Calculations on a neutral Ag-on-Mg antisite defect in AgAuCuMg$_{3}$Y$_{3}$ (space group P3, #143) (27-atom cell) with r²SCAN+D3(BJ) yield a density of states within about 0.4 eV of the Fermi level of 0.739 states/eV per atom.
Calculations on CGe$_{3}$Si$_{6}$ (space group Imm2, #44) with GFN1-xTB (tight binding) (remark: doubtful: the average over energy may be far from the value at the Fermi level itself, and can even change the other way) yield a density of states within about 0.4 eV of the Fermi level of 0.090 states/eV per atom.
With BEEF-vdW, we obtain for Cu-site Mo in CuO$_{2}$Sr (space group Cmcm, #63) (1 in 8) a density of states within about 0.4 eV of the Fermi level of 0.223 states/eV per atom and a largest spin moment on one atom of 0.000 μB.
With r2SCAN, we obtain for Pt-site Ni in AgPd$_{6}$Pt (space group P4/mmm, #123) (1 in 4) a density of states within about 0.4 eV of the Fermi level of 1.141 states/eV per atom, a spin polarisation near the Fermi level of -32.42 % and a largest spin moment on one atom of 1.219 μB.
With mBEEF, we obtain for Al$_{2}$Pt$_{8}$Si (space group P-1, #2) a density of states within about 0.4 eV of the Fermi level of 0.431 states/eV per atom.
With HISS, we obtain for Al$_{11}$Cu$_{6}$GaIr$_{6}$ (space group P1, #1) (middle pair) a density of states within about 0.4 eV of the Fermi level of 0.058 states/eV per atom.
With HSE06, we obtain for Y-site Lu in Pd$_{4}$Sc$_{2}$YZn (space group R-3m, #166) (1 in 4) a density of states within about 0.4 eV of the Fermi level of 0.502 states/eV per atom.
With r²SCAN+SOC, we obtain for a neutral Ir-on-Rh antisite defect in IrRh (space group Pmmn, #59) (32-atom cell) a density of states within about 0.4 eV of the Fermi level of 1.048 states/eV per atom.